Simulation summary

Nb2Pd (space group #140) (under biaxial strain of -0.8% in the (001) plane) was studied in LDA (VWN), where its density of states within about 0.2 eV of the Fermi level equals 1.135 states/eV per atom. Within revTPSS, Ta2Pt (space group #139) is found to have a density of states within about 0.2 eV of the Fermi level of 0.976 states/eV per atom and a mean Fermi velocity of 3.825 10⁵ m/s. Within DFT (r2SCAN), BaFe2SbAs (space group #107) is found to have a density of states within about 0.2 eV of the Fermi level of 0.699 states/eV per atom. Within HSE12, Cu2Sb-type manganese aluminum germanide (under biaxial strain of -2% in the (110) plane) is found to have a density of states within about 0.2 eV of the Fermi level of 0.224 states/eV per atom, a spin polarisation near the Fermi level of -2.54 % and a largest spin moment on one atom of 3.959 μB. As measured, unstrained MnAlGe (Cu2Sb type, P4/nmm) has an ordered moment of 1.7 μB (for Mn, M(I) site). Within DFT (LDA), TaNi (space group #123) is found to have a density of states within about 0.2 eV of the Fermi level of 0.894 states/eV per atom, a mean Fermi velocity of 4.674 10⁵ m/s, a shear modulus (Hill average) of 61.57 GPa, a Young's modulus (Hill average) of 170.2 GPa, an elastic constant C11 of 358.9 GPa and an elastic constant C12 of 166.6 GPa. Within DFT (LDA), Mg3ZrAg4 (space group P4/mmm) is found to have a density of states within about 0.2 eV of the Fermi level of 0.529 states/eV per atom. Nb2CN (space group #194) was studied in rSCAN, where its density of states within about 0.2 eV of the Fermi level equals 0.357 states/eV per atom. Within DFT (r2SCAN), Sc3HfSn2N2 (space group #156) is found to have a density of states within about 0.2 eV of the Fermi level of 0.352 states/eV per atom. RbAgAlF6 (space group #5) was studied in hybrid DFT (HSE06) (remark: doubtful: the average over energy may be far from the value at the Fermi level itself, and can even change the other way), where its density of states within about 0.2 eV of the Fermi level equals 0.546 states/eV per atom. Within OFR2, TiCoAgCu (space group #99) is found to have a density of states within about 0.2 eV of the Fermi level of 0.892 states/eV per atom and a mean Fermi velocity of 2.298 10⁵ m/s. Within DFT (r2SCAN), Fr2CsAgF6 (space group #225) is found to have a density of states within about 0.2 eV of the Fermi level of 0.931 states/eV per atom. HfAu (space group #129) (lattice parameters set to TaAu values) was studied in hybrid DFT (HSE06), where its density of states within about 0.2 eV of the Fermi level equals 0.428 states/eV per atom. VRh3Ga2 (space group #123) was studied in DFT (LDA), where its density of states within about 0.2 eV of the Fermi level equals 0.507 states/eV per atom. Bi2Te3-type indium(III) telluride (space group #166) ([0001] axis strained uniaxially by +1.2%) was studied in HSEsol, where its density of states within about 0.2 eV of the Fermi level equals 0.199 states/eV per atom. TiRhCu (space group #15) (under biaxial strain of +4.5% in the (010) plane) was studied in rMS-RPBEl, where its density of states within about 0.2 eV of the Fermi level equals 0.529 states/eV per atom, its energy relative to the unstrained cell equals 52.20 meV/atom and its mean in-plane stress, positive in tension equals 13.07 GPa. Within DFT (LDA), Au4AgIn (space group #12) is found to have a density of states within about 0.2 eV of the Fermi level of 0.306 states/eV per atom.